Computed values

When an O atom (neighbours In at 2.03 Å (which has 5 O), In at 2.09 Å (6 O), In at 2.16 Å (4 O); 3.35 Å from the defect) at an O vacancy (charge 0; the missing O was bonded to 3 In and 1 Ga; nearest metals In at 1.7 Å, Ga at 1.8 Å, In at 2.4 Å, In at 2.6 Å and Zn at 3.3 Å) in reduced-density amorphous InGaZnO4 (ρ = 5.53 g cm⁻³) is calculated with HSE06 ΔSCF on r2SCAN geometries (remark: not checked against measurements; a learned potential made the glass), the ΔE_B(O 1s) with respect to the pristine-film O average is -1.09 eV.
When a C-for-Al substitution neighboring an Al vacancy in alpha-Al2O3 (charge -2, atom: O with 1 C at 1.29 Å and 2 Al at 1.97 to 2.01 Å, 1.3 Å from the defect) is calculated with PBEsol ΔSCF on r2SCAN geometries (remark: such values missed their lab check), the ΔBE(O 1s) vs. defect-free bulk is 1.92 eV.
When an O atom (neighbours Ga at 1.83 Å (which has 4 O), Zn at 1.94 Å (4 O), Zn at 2.02 Å (4 O); 3.4 Å from the defect) at an O vacancy (charge 0; the missing O was bonded to 1 Ga and 3 Zn; nearest metals Ga at 1.6 Å, Zn at 1.8 Å, Zn at 2.5 Å, Zn at 2.7 Å and Ga at 3.6 Å) in a-GaZnO (Ga:Zn = 1:1) is calculated with LAK ΔSCF on r2SCAN geometries (remark: not checked against measurements; a learned potential made the glass), the ΔE_B(O 1s) with respect to the pristine-film O average is -1.14 eV.
When a P-for-O substitution in ZnO (charge -1, atom: O with 4 Zn at 1.95 to 2.00 Å, 3.4 Å from the defect) is calculated with PBEsol ΔSCF on r2SCAN geometries (remark: such values missed their lab check), the ΔBE(O 1s) vs. defect-free bulk is -0.54 eV.
When an O atom (bonded to 3 Hf at 2.15 to 2.31 Å; 0.0 Å from the defect's centre; 2.0 Å into the amorphous HfO2 from the interface) at an O dangling bond (backed by three Hf) (charge -1; 2.0 Å into the amorphous HfO2 from the interface) in a stack of 1L WS2 covered by amorphous HfO2 is calculated with HSE06 ΔSCF on HSE06+D3(BJ) geometries (remark: atoms' shifts narrowly missed their lab check; one small model of the interface), the E_B(O 1s, with defect) − E_B(O 1s, same atom without defect) is -2.54 eV.
We ran r2SCAN ΔSCF on HSE06 geometries on an O atom (bonded to 2 Si at 1.63 to 1.64 Å with an angle of 131°; 3.5 Å from the defect's centre; 1.7 Å into the Si from the interface) at a Si dangling bond (backed by three Si, a model of the Pb1 centre) (charge -1; 0.7 Å into the Si from the interface) in a stack of Si(001)–SiO2 interface model 3 (remark: atoms' shifts narrowly missed their lab check; one small model of the interface; includes this model's interface dipole) and found that its ΔBE(O 1s) vs. the interior mean of defect-free amorphous SiO2 is -2.28 eV.
We ran LAK ΔSCF on r2SCAN geometries on an O atom (neighbours Ga at 1.88 Å (which has 4 O), Zn at 1.94 Å (4 O), In at 2.22 Å (5 O), In at 2.52 Å (6 O); 2.63 Å from the defect) at an O vacancy holding one H (charge +1; as H on metal; the missing O was bonded to 2 In, 1 Ga and 1 Zn; nearest metals Ga at 2.0 Å, Zn at 2.2 Å, In at 2.4 Å, In at 2.6 Å and In at 2.8 Å) in amorphous 4:1:1 indium-gallium-zinc oxide (remark: not checked against measurements; a learned potential made the glass; without the cell's charged background, about 0.2 eV higher per unit of positive charge) and found that its ΔE_B(O 1s) with respect to the pristine-film O average is 0.90 eV.
We ran RPBE ΔSCF on r2SCAN+rVV10 geometries on an O atom (bonded to H and O) of intact adsorbed H2O2 on clean (111) surface of iridium (coverage 0.98 per nm²) (remark: not checked against measurements; at best metastable, as a reacted form is lower) and found that its O 1s CLS (ref. O bonded to H and O in gaseous H2O2, work function of the adsorbate-free surface added) is -3.88 eV.